DFT results

ZnCd6S2Se5 (R3m, No. 160)
functional: Stillinger-Weber (force field)
lowest zone-center optical phonon frequency (negative if imaginary): 30.47 cm^-1

AlGaFe (P4_2/mmc, No. 131)
functional: SevenNet-l3i5 (machine-learned potential)
remark: not the ground state
lowest zone-center optical phonon frequency (negative if imaginary): 88.11 cm^-1

hexagonal PdTe, +0.75% shear strain between [1-100] and [0001]
functional: SevenNet-0 (machine-learned potential)
lowest zone-center optical phonon frequency (negative if imaginary): 47.91 cm^-1

Al2Ga2P3Sb (R3m, No. 160)
functional: PET-MAD-S 1.6 (machine-learned potential)
lowest zone-center optical phonon frequency (negative if imaginary): 50.56 cm^-1

Mo2W2AlTa (I4/mmm, No. 139)
functional: PET-OMat-S (machine-learned potential)
lowest zone-center optical phonon frequency (negative if imaginary): 72.54 cm^-1

Na2LaRuO6 (Fm-3m)
functional: BEEF-vdW
lowest zone-center optical phonon frequency (negative if imaginary): -145.4 cm^-1

MnGe4Se5 (I4)
functional: N12
remark: not the ground state
lowest zone-center optical phonon frequency (negative if imaginary): 20.51 cm^-1

YGdO4 (Cm, No. 8)
functional: MACE-MPA-0 (machine-learned potential)
lowest zone-center optical phonon frequency (negative if imaginary): 109.7 cm^-1

Ta2Zn2C (R-3m)
functional: SevenNet-l3i5 (machine-learned potential)
lowest zone-center optical phonon frequency (negative if imaginary): 71.03 cm^-1

YMnCuSb2 (I-4m2)
functional: SevenNet-0 (machine-learned potential)
remark: not the ground state
lowest zone-center optical phonon frequency (negative if imaginary): 49.06 cm^-1

Pd6TaSb (P4/mmm, No. 123)
functional: r2SCAN meta-GGA
lowest zone-center optical phonon frequency (negative if imaginary): 71.96 cm^-1

SnRb2H5F (I4mm, No. 107)
functional: PET-MAD-S 1.6 (machine-learned potential)
lowest zone-center optical phonon frequency (negative if imaginary): 74.76 cm^-1